Simulation summary

Rh_Ru in the outermost atomic layer of Ru(0001) / BEEF-vdW on rescaled rev-vdW-DF2 geometries (remark: the same calculation in rev-vdW-DF2 missed its lab check on pure metals) / Rh_Ru defect formation energy with chemical potentials from solid Rh and solid Ru -0.29 eV / E_segr from a like site at 4.2 Å depth to this site (negative if exothermic) -0.26 eV